Computed values

[PET-OMAD, anharmonic (SCPH), static frequency at 300 K (on a structure that the potential relaxed and DFT didn't)] CaSn2Ge2Te5 [C2/m], temperature: 300: lowest static optical phonon frequency at Γ (SCPH, ML potential, 300 K) = -12 cm-1
[r2SCAN] Sc2PbC [P63/mmc]: density ρ = 6.81 g cm⁻³, ΔE vs. competing phases = -72 meV/atom, Fermi-level density of states = 0.51 per eV per atom